{"formula": "O at a subsurface interstitial site of Rh(110)", "case": "1.6 O atoms/nm², lowest-energy site within 2.15 Å below the surface", "xc": "rev-vdW-DF2", "largest displacement of a host atom [Å]": 0.70, "strain energy of the host lattice [eV]": 1.39}
{"formula": "C at a subsurface interstitial site of Mo(110)", "case": "C coverage of 1.8 atoms/nm², most favorable site 2.15 to 4.3 Å beneath the surface", "xc": "rev-vdW-DF2", "largest displacement of a host atom [Å]": 0.52, "strain energy of the host lattice [eV]": 1.59}
{"formula": "interstitial F in the subsurface of Ni/Si-terminated NiSi(111)", "case": "axes b < a < c, 1.3 F atoms/nm², most stable site 2.15 to 4.3 Å deep", "xc": "rev-vdW-DF2", "remark": "a host atom moved far off its site", "largest displacement of a host atom [Å]": 1.35, "strain energy of the host lattice [eV]": 2.29}
{"formula": "subsurface interstitial B under the ferromagnetic Co(0001) surface", "case": "B coverage of 2.1 atoms/nm², most favorable site 2.15 to 4.3 Å beneath the surface", "xc": "rev-vdW-DF2", "largest displacement of a host atom [Å]": 0.18, "strain energy of the host lattice [eV]": 0.70}
{"formula": "TS geometry for migration of atomic hydrogen into the PtSi(011) surface terminated by Si", "case": "axes b < a < c, 1.3 H atoms/nm², between its most stable site up to 2.37 Å deep and that 2.37 to 4.73 Å deep", "xc": "rev-vdW-DF2", "largest displacement of a host atom [Å]": 0.32, "strain energy of the host lattice [eV]": 0.51}
{"formula": "atomic C on the Si-terminated C54-TiSi2(111) surface", "case": "axes a < b < c, 1.5 C atoms/nm², most stable site", "xc": "rev-vdW-DF2", "remark": "the clean surface is partly reconstructed; a host atom moved far off its site", "largest displacement of a host atom [Å]": 1.22, "strain energy of the host lattice [eV]": 1.13}
{"formula": "interstitial P in the subsurface of Al-terminated θ-CuAl2(001)", "case": "P coverage of 1.4 atoms/nm², most favorable site 2.15 to 4.3 Å beneath the surface", "xc": "rev-vdW-DF2", "remark": "a whole plane shifted sideways, so it may depend on the slab's size; metastable, as a structure with a displaced host atom lies lower", "largest displacement of a host atom [Å]": 1.40, "strain energy of the host lattice [eV]": 2.21}
{"formula": "O/Ir(111)", "case": "weakest-bound of 3 O_ads per cell (5.2 nm⁻²), lowest-energy site, the rest coadsorbed", "xc": "rev-vdW-DF2", "largest displacement of a host atom (in the cell, from all its O atoms together) [Å]": 0.04, "strain energy of the host lattice (in the cell, from all its O atoms together) [eV]": 0.13}
{"formula": "the transition state for diffusion of Cl into the Si-terminated NiSi2(111) surface", "case": "2.0 Cl atoms/nm², between its most stable site up to 2.58 Å deep and that 2.58 to 5.16 Å deep", "xc": "rev-vdW-DF2", "remark": "a whole plane shifted sideways, so it may depend on the slab's size", "largest displacement of a host atom [Å]": 1.03, "strain energy of the host lattice [eV]": 4.06}
{"formula": "N/Ru(10-10)", "case": "1.4 N/nm², most stable site", "xc": "rev-vdW-DF2", "largest displacement of a host atom [Å]": 0.09, "strain energy of the host lattice [eV]": 0.17}
{"formula": "the transition state for diffusion of O into the Si-terminated tetragonal MoSi2(112) surface", "case": "the most weakly bound atom of an adsorbed layer of 4.8 O atoms/nm² (4 per cell), with the others left on the surface, between its most stable site on the surface and that up to 2.15 Å deep", "xc": "rev-vdW-DF2", "largest displacement of a host atom (in the cell, from all its O atoms together) [Å]": 1.27, "strain energy of the host lattice (in the cell, from all its O atoms together) [eV]": 3.26}
{"formula": "TS geometry for migration of atomic fluorine into the CoSi2(111) surface terminated by Si", "case": "the most weakly bound atom of an adsorbed layer of 10.1 F atoms/nm² (5 per cell), with the others left on the surface, between its most stable site up to 2.58 Å deep and that 2.58 to 5.16 Å deep", "xc": "rev-vdW-DF2", "largest displacement of a host atom (in the cell, from all its F atoms together) [Å]": 1.25, "strain energy of the host lattice (in the cell, from all its F atoms together) [eV]": 3.87}
{"formula": "interstitial C in the subsurface of Al/Sc-terminated Al3Sc(111)", "case": "1.1 C atoms/nm², lowest-energy site within 2.15 Å below the surface", "xc": "rev-vdW-DF2", "largest displacement of a host atom [Å]": 0.17, "strain energy of the host lattice [eV]": 0.18}
{"formula": "B at a subsurface interstitial site of Pt(111)", "case": "B coverage of 2.1 atoms/nm², most favorable site 2.15 to 4.3 Å beneath the surface", "xc": "rev-vdW-DF2", "largest displacement of a host atom [Å]": 0.19, "strain energy of the host lattice [eV]": 0.58}
{"formula": "interstitial H in the subsurface of Al-terminated RuAl(100)", "case": "weakest-bound H at 9.8 atoms/nm² (7/cell), most stable subsurface site at depth ≤ 2.15 Å, others still adsorbed", "xc": "rev-vdW-DF2", "largest displacement of a host atom (in the cell, from all its H atoms together) [Å]": 0.29, "strain energy of the host lattice (in the cell, from all its H atoms together) [eV]": 0.97}
{"formula": "C/W(110)", "case": "1.8 C/nm², most stable site", "xc": "rev-vdW-DF2", "largest displacement of a host atom [Å]": 0.10, "strain energy of the host lattice [eV]": 0.18}